crystal; symmetry; functional; result
CaAu3BiF2; No. 99; r2SCAN; "ρ 11.18 g/cc; ΔE vs. competing phases 219 meV/atom; cohesive energy Ec 3.95 eV per atom; Fermi-level density of states 0.27 per eV per atom"
MgBeO2; Pmn21; r2SCAN; "ρ 3.34 g/cc; ΔE vs. competing phases 40 meV/atom; cohesive energy Ec 5.73 eV per atom"
CuNi2CrO6; No. 1; r2SCAN+U; "ρ 5.13 g/cc; ΔE vs. competing phases 37 meV/atom; Fermi-level density of states 0.09 per eV per atom"
BaSrHf2N4; P21/m; r2SCAN; "ρ 7.68 g/cc; ΔE vs. competing phases 0 meV/atom; cohesive energy Ec 6.06 eV per atom"
Zr3Cd2B4; No. 166; r2SCAN; "ρ 7.03 g/cc; ΔE vs. competing phases 16 meV/atom; cohesive energy Ec 5.63 eV per atom; Fermi-level density of states 0.28 per eV per atom"
MoNi4P; No. 6; r2SCAN; "ρ 8.78 g/cc; ΔE vs. competing phases 29 meV/atom; cohesive energy Ec 4.89 eV per atom; Fermi-level density of states 0.67 per eV per atom"
ordered Mg0.25Hg0.75O; No. 2; r2SCAN+rVV10; "ρ 10.16 g/cc; ΔE vs. competing phases 51 meV/atom; cohesive energy Ec 2.97 eV per atom"
Co2V2O7; C2/c; r2SCAN+U; ρ 3.73 g/cc